Simulation summary

According to DFT-r2SCAN, the SrAuBi (11-20) surface [P-6m2] (7.2-Å-thick slab) (remark: doubtful: the k-mesh, or the interpolation on it, may be too coarse) has an E_vac − EF of 3.4 eV. At the MS-PBEl level, the Y2Au2Bi (100) surface [P4/mbm] (11.8-Å-thick slab) shows an E_vac − EF of 3.5 eV.